RuCu in P-6m2 by LAK → near-Fermi-level density of states (DOS, window half-width ≈ 0.2 eV) 1.154 states/eV per atom, ⟨v_F⟩ 3.846 10⁵ m/s
CoNi2Si6 in I4/mmm, at 6 GPa by GFN1-xTB (tight binding) → V/N 13.8 Å^3/atom
wurtzite CdO in P63mc by DFT-PBEsol (remark: doubtful) → shear modulus (VRH average) 16.16 GPa, polycrystalline Young's modulus (Hill) 46.06 GPa, elastic stiffness c11 136.8 GPa, elastic stiffness c12 105.5 GPa, elastic stiffness c13 90.74 GPa, elastic stiffness c33 103.8 GPa
divanadium carbide (V2C) in P-3m1, no. 164, fixed Ta2C cell by DFT-PBE → near-Fermi-level density of states (DOS, window half-width ≈ 0.2 eV) 1.030 states/eV per atom, ⟨v_F⟩ 1.545 10⁵ m/s, ⟨ρλ⟩ (orientational average) 19.95 10⁻¹⁶ Ω m², bulk resistivity × MFP, basal plane 18.95 10⁻¹⁶ Ω m²